Simulation summary

According to transition-state theory on optB88-vdW//r2SCAN+rVV10, the reaction [C3H5O]* + Hf(NMe2)4 → NMe2* + [C3H5O]Hf(NMe2)3* (Hf(NMe2)4 = tetrakis(dimethylamido)hafnium) at a full inhibitor layer of acetone (bound by acetone → C3H5O* + ½ H2; 4.7 per nm²), less one molecule per cell, on bare tungsten(110) (surface cell area 1.48 nm², p = 10 Pa) (remark: not checked against measurements; an unconfirmed saddle; the product can fall back, so it assumes a further step that takes 1 s; with estimated vibrations) has a log10 of the net rate per site in s⁻¹, ignoring competing reactions (150 °C) of -15.4, a log10 of the net rate per site in s⁻¹, ignoring competing reactions (250 °C) of -16.2 and a log10 of the net rate per site in s⁻¹, ignoring competing reactions (350 °C) of -16.8.

According to transition-state theory on HSE06-D3(BJ)//r2SCAN+rVV10, the reaction Ru(tmm)(CO)3 → Ru(tmm)(CO)2* + CO (Ru(tmm)(CO)3 = tricarbonyl(trimethylenemethane)ruthenium) on Si(100)-(2×1), with one NH2 and one H on each dimer, and every NH2 on the same side of the row (1.18 nm² cell, gas at 10 Pa) (remark: not checked against measurements) has a Arrhenius activation energy of desorption of the gaseous product (250 °C) of 0.12 eV and a log10 of the rate constant of desorption of the gaseous product in s⁻¹ (250 °C) of 12.6.

At the r2SCAN+rVV10 level, the reaction CCTBA → Co2(CO)5(C6H10)* + CO (CCTBA = dicobalt hexacarbonyl tert-butylacetylene) on a-Si3N4 with an areal density of 4.3 per nm² for NH2 and 4.3 per nm² for NH (cell footprint 1.16 nm²) (remark: this method missed its lab check on barriers; a lower, reacted state exists; its edge-sharing tetrahedra may be unusually reactive; one patch of a glass that a learned potential made; the adsorbed and transition states count from slightly different forms of the surface; the reference surface relaxed to a lower form; the slab has a lower form) shows an activation barrier (from the adsorbed state) of 1.49 eV.

According to transition-state theory on optB88-vdW//r2SCAN+rVV10, the reaction Mo(MeCp)(CO)2(NO) → O* + C8H7MoNO2* (Mo(MeCp)(CO)2(NO) = dicarbonyl(methylcyclopentadienyl)(nitrosyl)molybdenum) at a full inhibitor layer of aniline (bound by aniline → C6H6N* + ½ H2; 2.6 per nm²), less one molecule per cell, on bare Mo(110) (1.54 nm² cell, gas at 10 Pa) (remark: not checked against measurements; with estimated vibrations) has a log10 of the net rate per site in s⁻¹, ignoring competing reactions (150 °C) of 4.2, a log10 of the net rate per site in s⁻¹, ignoring competing reactions (250 °C) of 4.2 and a log10 of the net rate per site in s⁻¹, ignoring competing reactions (350 °C) of 4.1.

At the transition-state theory on optB88-vdW//r2SCAN+rVV10 level, the reaction Si(OH)(OtBu)3 → Si(OH)(OtBu)2* + OtBu* (Si(OH)(OtBu)3 = tris(tert-butoxy)(hydroxy)silane) at a full inhibitor layer of butanethiol (bound by BuSH → C4H9S* + ½ H2; 5.7 per nm²) on bare Ru(0001) (1.57 nm² cell, gas at 10 Pa) (remark: not checked against measurements; a surface atom is drawn up, over an unknown barrier; from a constrained structure, not a true saddle; with estimated vibrations) shows a log10 of the rate constant of the reaction from the adsorbed state in s⁻¹ (250 °C) of -55.9.

According to optB88-vdW//r2SCAN+rVV10, the reaction F* + MoCl5 → Cl* + MoFCl4 at a full inhibitor layer of aniline (bound by aniline → aniline*; 0.9 per nm²) on amorphous Al2O3 with 7.2 F per nm² (1.11 nm² cell) (remark: not checked against measurements; from a constrained structure, not a true saddle; one patch of a glass that a learned potential made; the products lie above the transition state; the slab has a lower form) has a transition-state energy (relative to the separated reactants) of -0.48 eV and a shift of the transition-state energy by the inhibitor (inhibited less uninhibited surface, each at its best site) of 0.08 eV.

According to RPBE//r2SCAN+rVV10, MoF6 adsorbed on bare NiSi(010), in the setting Pnma, whose b is the shortest axis (1.13 nm² cell) (remark: not checked against measurements; a lower, reacted state exists; the adsorbed molecule has a nearly broken bond; the slab has a lower form) has a molecular adsorption energy (negative if bound) of -1.83 eV.

At the transition-state theory on optB88-vdW//r2SCAN+rVV10 level, the reaction O-H* + MoCl5 → O-MoCl4* + HCl at a full inhibitor layer of trimethoxy(propyl)silane (bound by Si(nPr)(OMe)3 + H* → SiC5H13O2* + CH4O; 2.3 per nm²), less one molecule per cell, on hydroxylated m-ZrO2(-111) with 4.5 × 10¹⁴ bridging OH/cm² (surface cell area 1.33 nm², p = 10 Pa) (remark: not checked against measurements; other bonds change too; with estimated vibrations) shows a log10 of the reverse rate constant in s⁻¹ (400 °C) of 11.1 and a log10 of the reaction probability per collision (400 °C) of 0.0.

At the transition-state theory on ωB97M-V//r2SCAN+rVV10 level, the reaction N-H* + MoO2Cl2 → N-MoO2Cl* + HCl on aminated (001) facet of monoclinic HfO2 with bridge sites occupied by NH2 at 3.8 groups/nm² and OH at 3.8 groups/nm² (surface cell area 1.06 nm², p = 10 Pa) (remark: r2SCAN+rVV10 missed its lab check on sticking probabilities; a higher saddle may lie on the way; the slab has a lower form) shows a Arrhenius activation energy of the reaction from the adsorbed state (250 °C) of 1.02 eV, a log10 of the rate constant of the reaction from the adsorbed state in s⁻¹ (250 °C) of 2.7, a log10 of the reverse rate constant in s⁻¹ (250 °C) of 9.1 and a log10 of the reaction probability per collision (250 °C) of 0.0.

According to r2SCAN+rVV10, the reaction MoO2Cl2 → MoO2Cl* + Cl* at a full inhibitor layer of aniline (bound by aniline + OH* → C6H6N* + H2O; 4.9 per nm²), less one molecule per cell, on hydroxylated wurtzite ZnO(0001) (5.6 bridging OH/nm²) (cell footprint 1.44 nm²) (remark: not checked against measurements; the polar slab has an unscreened field; the top may be a constrained point on the way into the layer; the top of the way in, as none of the reaction's own was located) has a transition-state energy (relative to the separated reactants) of -0.07 eV and a shift of the transition-state energy by the inhibitor (inhibited less uninhibited surface, each at its best site) of 3.35 eV.

At the r2SCAN+rVV10 level, the reaction MoCl5 → MoCl4* + Cl* on clean CoSi2(111) terminated by a Si-Co-Si trilayer (cell footprint 1.10 nm²) (remark: this method missed its lab check on barriers; a lower, reacted state exists) shows an activation barrier (from the adsorbed state) of 0.12 eV.

At the r2SCAN+rVV10 level, an inhibitor layer of 1-hexene (bound by BuCHCH2 → C6H11* + ½ H2) on bare TiN(100) (1.78 nm² cell) (remark: this method missed its lab check on layers' densities and losses; this layer may not form) shows a reaction energy per added molecule (from 0 to 0.6 per nm²) of -0.74 eV.

According to rev-vdW-DF2//r2SCAN+rVV10, the reaction MoO2Br* + H2 → MoHO2* + HBr on AlN(0001) with every outermost Al atom capped by NH2 or NH3 in a 3:1 ratio, after MoO2Br2 reacts at N-H* to give N-MoO2Br* and HBr (cell footprint 1.00 nm²) (remark: not checked against measurements; the adsorbed by-product has given its proton to another atom; the polar slab has an unscreened field; the precursor's own reaction is doubtful) has a reaction energy (from the separated reactants to the adsorbed products) of 1.05 eV and a desorption energy of the gaseous product of 0.39 eV.

According to r2SCAN+rVV10, the reaction [C6H5N]H* + Hf(NMe2)4 → [C6H5N]Hf(NMe2)3* + HNMe2 (Hf(NMe2)4 = tetrakis(dimethylamido)hafnium) at a full inhibitor layer of aniline (bound by aniline → C6H6N* + H*; 1.4 per nm²), less one molecule per cell, on dried amorphous SiO2, with strained, exposed Si and 1.4 free OH per nm² (1.45 nm² cell) (remark: one patch of a glass that a learned potential made; the slab has a lower form) has a Bader charge of the reacting Hf atom at the transition state of 2.42 e.

At the transition-state theory on HSE06-D3(BJ)//r2SCAN+rVV10 level, SiH3Cl adsorbed on Si0.5Ge0.5(100)-2×1 surface with one chlorine atom bonded to each end of every dimer (surface cell area 1.22 nm², p = 10 Pa) (remark: not checked against measurements; one random arrangement of the alloy) shows a log10 of the equilibrium fractional coverage by the intact molecule, ignoring reactions (250 °C) of -8.8.

At the transition-state theory on optB88-vdW//r2SCAN+rVV10 level, the reaction O-H* + Ru(tmm)(CO)3 → O-Ru(CO)3(tmm·H)* (Ru(tmm)(CO)3 = tricarbonyl(trimethylenemethane)ruthenium) on GaN(0001) with 0.75 ML OH + 0.25 ML H2O on the surface Ga atoms (surface cell area 1.05 nm², p = 10 Pa) (remark: r2SCAN+rVV10 missed its lab check on sticking probabilities; includes a surface proton's move; other bonds change too; the polar slab has an unscreened field; the slab has a lower form; with estimated vibrations) shows a log10 of the reverse rate constant in s⁻¹ (250 °C) of 5.8.